First-principles data

ScGe₂ (scandium digermanide) [#63], compare: mixture; LDA against the same mixture relaxed again; LDA energy relative to the mixture of competing phases -51 meV per atom
Ca₃Al₃N₅ [#2], compare: mixture; LDA against the same mixture relaxed again; LDA energy relative to the mixture of competing phases 1 meV per atom
SrCu₂O₂ [#141], compare: mixture; LDA against the same mixture relaxed again; LDA energy relative to the mixture of competing phases 29 meV per atom
KLiSO₄ (lithium potassium sulfate) [#33], compare: mixture; LDA against the same mixture relaxed again; LDA energy relative to the mixture of competing phases -3 meV per atom
CaFe3Al9 [C2/m], compare: mixture; LDA against the same mixture relaxed again; LDA energy relative to the mixture of competing phases 25 meV per atom
Sc₂O [#141], compare: mixture; LDA against the same mixture relaxed again; LDA energy relative to the mixture of competing phases -112 meV per atom
AlB2-type tantalum diboride [#191], compare: mixture; LDA against the same mixture relaxed again; LDA energy relative to the mixture of competing phases 27 meV per atom
SrCoGe3 [I4mm], compare: mixture; LDA against the same mixture relaxed again; LDA energy relative to the mixture of competing phases -41 meV per atom
Rb₂Mn₃Te₄ [#72], compare: mixture; LDA against the same mixture relaxed again; LDA energy relative to the mixture of competing phases -21 meV per atom
Sr₂Rh₁₂Si₇ [#174], compare: mixture; LDA against the same mixture relaxed again; LDA energy relative to the mixture of competing phases -3 meV per atom
GaNb₄Se₈ [#216], compare: mixture; LDA against the same mixture relaxed again; LDA energy relative to the mixture of competing phases 18 meV per atom